{"formula": "clean (001)-oriented monoclinic HfO2 surface", "case": "surface Hf atom (bonded to 5 O, and to 2 F of the adsorbate; 0.9 Å below the adsorbate-free surface's top heavy atom) beside intact adsorbed MoF6, surface coverage 0.95 nm⁻²", "xc": "r2SCAN ΔSCF on r2SCAN+rVV10 geometries", "remark": "its lab check passed, but had no case like this; the surface is metastable, as it has a lower form; partly dissociated, with a bond stretched by over 18%; its calibration, in a metal, may not carry over; at best metastable, as a reacted form is lower; a bond of the surface opens; less sure for a transition metal in a compound", "core-level Hf 4f7/2 binding energy (from the vacuum level of the adsorbate-free surface, calibrated to one measured line) [eV]": 22.64}
{"formula": "amorphous SiO2 with 2.1 OSiMe3 and 2.1 OH per nm²", "case": "Hf atom (bonded to 4 Br, and to 2 O of the surface) of intact adsorbed HfBr4, coverage 0.69 per nm²", "xc": "PBEsol ΔSCF on r2SCAN+rVV10 geometries", "remark": "its lab check passed, but had no case like this; one small patch, and a learned potential made the glass; the surface is metastable, as it has a lower form; its calibration, in a metal, may not carry over; less sure for a transition metal in a compound", "core-level Hf 4f7/2 binding energy (from the vacuum level of the adsorbate-free surface, calibrated to one measured line) [eV]": 21.53}